According to DFT (PBEsol), an ordered alloy with lead at a site fraction x = 1/16 on the ruthenium sublattice of Ru [P63/mmc] (modeled as electrically neutral Ru15Pb in a P-6m2 cell) has an average cell edge a reduced to the host unit cell of 2.722 Å and a mean cell parameter c, normalised to the host cell of 4.316 Å.
According to LAK on r2SCAN geometries, an O atom (neighbours Ga at 1.84 Å (which has 3 O), Zn at 1.99 Å (4 O), In at 2.04 Å (4 O); 3.5 Å from the defect) at an O vacancy holding one H (charge 0; as H on metal; the missing O was bonded to 2 In, 1 Ga and 1 Zn; nearest metals Zn at 1.7 Å, Ga at 1.9 Å, In at 2.3 Å, In at 2.6 Å and In at 3.9 Å) in amorphous InGaZnO4 with a low mass density of 5.24 g cm⁻³ (remark: a learned potential made the glass; this form is never the stable one in HSE06) has a l = 0 component of the spin population in the atom's PAW augmentation sphere of 0.008 electrons and a p spin population ρ_p inside the atom's PAW sphere of 0.066 electrons.
At the r2SCAN+rVV10 level, the reaction AlMe3 → AlMe2* + Me* (dissociative adsorption) on clean α-quartz SiO2(0001) with its dangling bonds closed by Si-O-Si linkages (simulation box cross-sectional area: 1.44 nm2) (remark: this method missed its lab check on barriers; another bond may react more easily; may be largely strain) shows a reverse activation barrier E_a,r of 0.04 eV.
According to rev-vdW-DF2, the band of the bend of CH bonded to two C and Hf (mixed with the C-C stretch of CH bonded to two C and Hf; the 4th highest in wavenumber of 6 such; 4 modes per cell) at the reacting site after the step O-H* + HfCp2Cl2 → O-Hf(C5H5)2Cl* + HCl on hydroxylated m-HfO2(-111) with 2.3 terminal and 2.3 bridging OH groups per nm² (computational cell 1.3 nm² in area) (remark: such values missed their lab check in r2SCAN+rVV10; the product may have lower forms) has an intensity-weighted average harmonic wavenumber of 1011 cm⁻¹.
According to RPBE//r2SCAN+rVV10, the removal of one surface atom as SiBr(g) on Si(111) slab with Br surface coverage of 7.8 atoms per square nanometre, built from the bare (2×2) surface with adatoms and rest atoms (periodic surface cell, 1.53 nm² in area) (remark: not checked against measurements; a rebuilt layer, which a real surface needn't reach; an upper bound) has a minimum removal energy over the sites sampled, any ligands coming from the surface of 3.48 eV.
At the r2SCAN meta-GGA level, Zr solute atom at the [1-10]-axis Σ11 symmetric tilt CSL boundary on the (113) plane of fcc Al (Al-site substitution at the loosest site, GB area per solute 0.93 nm²) (remark: this method missed its lab check; may depend on the cell's size) shows a solute segregation energy, referenced to a substitutional site in bulk Al (negative values favour segregation) of -0.33 eV.
According to HSE06 hybrid DFT, an O–H defect pair (O_As–H_i) in zincblende GaAs (charge +1, spin 1/2, about Cs symmetry, nucleus: As with 4 Ga at 2.45 Å, 6.09 Å from the atom with the most spin, mean of 2 alike) (remark: this charge is never the stable one) has a Voronoi spin population of the atom of 0.017 electrons, a local s-channel spin population (PAW-sphere projection) of 0.002 electrons and a p contribution to the site's PAW-sphere spin magnetisation of 0.009 electrons.
According to transition-state theory on r2SCAN+rVV10, the reaction Hf-O + NH3 → Hf-NH2 + H-O of one molecule with one Hf-O bond in amorphous Hf2Si2O5N2 (at one 2.24 Å bond picked for a low transition state, with the attacked Hf bonded to 6 O, and the leaving O to 1 Si and 2 Hf at angles of 98° and 142° to the bond) (remark: not checked against measurements; a learned potential made the glass; other bonds change too; includes the molecule's move from another atom, where it may react more easily; no tunnelling or back reaction) has a pre-exponential factor including the ZPE term at 25 °C (log10 of the value in s⁻¹) of 14.9, a pre-exponential factor including the ZPE term at 400 °C (log10 of the value in s⁻¹) of 13.8 and a pre-exponential factor including the ZPE term at 900 °C (log10 of the value in s⁻¹) of 13.5.
According to r2SCAN meta-GGA, an O atom (bonded to 1 In and 2 Ga; 3.02 Å from the defect) at an O vacancy (charge 0; the missing O was bonded to 3 In and 1 Zn; nearest metals In at 1.8 Å, Zn at 2.1 Å, In at 2.3 Å, In at 2.3 Å and Ga at 3.3 Å) in amorphous oxide with a metal composition of In:Ga:Zn = 2:1:1 (remark: not checked against measurements; a learned potential made the glass; with the core hole its sign may differ) has an initial-state chemical shift of the O 1s binding energy from its mean in the defect-free film of 0.29 eV and an initial-state contribution to the O 1s binding energy shift, referenced to the same atom with no defect present of 0.11 eV.
According to r2SCAN meta-GGA, the (010) surface of TiSi [Pnma] (FeB-type structure, axes b < c < a, 18.2 Å slab, relaxed in the 1×1 cell, cut between atomic planes 1.82 Å apart, with Ti and Si outermost on both sides, for the Si atom 1.94 Å below the outermost atom) has an atomic displacement along the outward surface normal from the bulk-truncated position of -0.03 Å, a lateral displacement relative to the bulk-terminated position of 0.02 Å, a Bader charge of -1.32 e and a d_min(Si-Si) of 2.365 Å.
According to r2SCAN+rVV10, the ligand transfer F* + Al(CH3)3 → CH3* + AlF(CH3)2, which hands CH3 to a top Al atom (originally bonded to 2 O and 2 F; already with 1 CH3 in place of as many F) on (0001) surface of fluorinated α-Al2O3, 10.2 F atoms/nm² (periodic surface cell, 1.37 nm² in area) (remark: the ligand ends on another atom; the starting surface has a lower form) has a ZPE correction to the reaction energy (separated reactants → separated products) of 0.01 eV.
According to r2SCAN+rVV10, the reaction H2O(g) → O(surface) + H2(g) on H-capped Ge(110) (H:Ge = 1:1 in the top layer) carrying 17.7 adsorbed O per nm² (periodic surface cell, 1.36 nm² in area) (remark: this method missed its lab check on metals; a rebuilt layer, which a real surface needn't reach) has an avg. reaction energy, zero to current coverage of -0.27 eV.
At the r2SCAN with HSE06 band edges level, Ni on Al's site in Ga7AlAs8 [F-43m] (an ordered alloy) (remark: spin-orbit coupling matters here, and is left out; less sure for a partly filled d or f shell; a charge may not be stable; this method missed its lab check) shows a (−/2−) charge transition level above the VBM of 1.30 eV and a (−/2−) charge transition level below the CBM of 0.19 eV.
According to BEEF-vdW + harmonic transition-state theory on rescaled rev-vdW-DF2 geometries and vibrations, inward diffusion of Cl at the Si/Ti-terminated Ti5Si3(0001) surface (2.1 Cl atoms/nm², from its most stable site up to 2.15 Å deep to that 2.15 to 4.3 Å deep) (remark: not checked against measurements; run without spin, though it may be magnetic) has a log10 k (k in s⁻¹) at 200 °C of -18.5, a log10 k (k in s⁻¹) at 300 °C of -13.0 and a log10 k (k in s⁻¹) at 400 °C of -9.2.
According to r2SCAN meta-GGA, Hf incorporated on the Sr sublattice (HfSr) in Aurivillius-phase Ta2Bi2SrO9 [Cmc21] has a minimum Hf–O interatomic distance in charge state +2 of 2.10 Å and a displacement of Hf from the lattice site in charge state +2 of 0.33 Å.
At the r2SCAN meta-GGA level, polar o-HfO2 co-doped on the cation sublattice with La (3.12%) and V (3.12%) (mechanically free, single Hf30LaVO64 SQS, monodomain, long axis as 1, polarization as 3, sign of P taken from the fluorite reference) (remark: not checked against measurements) shows an elastic stiffness C44 of 87 GPa, an elastic stiffness C55 of 69 GPa and an elastic stiffness C66 of 114 GPa.
According to transition-state theory on HSE06-D3(BJ)//r2SCAN+rVV10, the reaction C2H5* + H* → C2H6(g) (recombinative desorption) at two neighbouring top atoms (N-C2H5 and N-H) on otherwise hydrogen-covered InN(000-1) surface (H-covered to 0.75 monolayer, 1.30 nm² periodic surface cell) (remark: r2SCAN+rVV10 missed its lab check on barriers; a spin crossing wasn't calculated; its electronic state is in doubt) has a log10 of the rate constant in s⁻¹ at 400 °C of -13.3, a log10 of the rate constant in s⁻¹ at 550 °C of -8.0 and a log10 of the rate constant in s⁻¹ at 700 °C of -4.3.
According to HSE06 hybrid DFT, a Be–vacancy defect pair (BeGa–VGa) in wurtzite GaN (μ_tot(q = +2) = 2 μB, μ_tot(q = +1) = 1 μB) (remark: the same atoms are lower as another defect; such energies were too low in their lab check) has a vertical photoluminescence energy for electron capture at charge +2 of 1.94 eV and a vertical absorption energy for exciting a valence band electron to the defect at charge +2 of 1.28 eV.
At the RPBE level, Mg atom migration along the coincidence-matched Al(111)/TiN(111) heterointerface with Ti-terminated TiN (13:12 coincidence cell, rotation angle 16.1°, TiN strained by -1.7% and -1.7%) (remark: the same calculation in r2SCAN missed its lab check; an idealized interface) shows an Arrhenius activation energy for diffusion along [-101], including any point-defect formation term of 1.02 eV, an Arrhenius activation energy for diffusion along [1-21], including any point-defect formation term of 1.02 eV, an activation energy in the easiest direction minus the bulk value of -0.16 eV and a Q_gb,min − Q_bulk + E_seg of -0.31 eV.
According to HSE06-D3(BJ)//r2SCAN+rVV10, the etch reaction NiF2(s) + 2 H2(g) → NiH2(g) + 2 HF(g) of bulk NiF2 [P42/mnm] (remark: only r2SCAN+rVV10 has a lab check's verdict; another spin state is close in energy) has a ΔE_rxn per atom removed (overall reaction) of 4.90 eV.
According to r2SCAN+rVV10//rev-vdW-DF2, the fragmentation of surface-bound Co(CH2CHCH2)(CO)3 into surface-bound Co(CH2CHCH2)(CO)2 and CO on silicon-terminated CoSi2(111) with 16.1 predeposited silicon atoms per square nanometer (slab area 1.49 × 10⁻¹⁴ cm² per cell) (remark: the same calculation in rev-vdW-DF2 missed its lab check on clean surfaces' barriers; the barrier may be too high, as the path starts above the reactants' lowest state; only an estimate, as no saddle converged) has a barrier height from the adsorbed reactant to the transition state of 1.01 eV and a transition-state energy relative to the gas-phase reactant of -0.20 eV.
According to CCSD(T)//ωB97X-D3(BJ), the protonolysis reaction GeH2(OCH3)2(g) + CH3OH(g) → GeH(OCH3)3(g) + H2(g) (remark: the same calculation in ωB97M-V missed its lab check on activation energies; its basis overbinds saddles with such heavy atoms, so the barrier is probably too low) has a 298 K activation enthalpy for the singlet channel measured from the separated-reactant asymptote of 140.9 kJ/mol.
At the rev-vdW-DF2 level, the atomic F adsorbate on the W(100) slab (F coverage 1.2 atoms/nm², lowest-energy site) shows a F height above the topmost atoms of the clean surface of 2.01 Å, a closest fluorine–tungsten contact distance of 1.92 Å and a QTAIM charge of F of -0.66 e.
At the HSE06 hybrid DFT level, Mg incorporated on the Ge sublattice (MgGe) in alpha-quartz GeO2 (N↑ − N↓ equivalent to 0 μB at q = 0 and 1 μB at q = -1, higher-lying local minimum at q = 0) (remark: it has rearranged away from the named sites; a lower electronic state was found; one vibration describes it poorly; such barriers missed their lab check, and real ones can be far lower) shows a classical thermal barrier for hole capture from the 1D configuration-coordinate model, starting charge state -1 of 0.00 eV.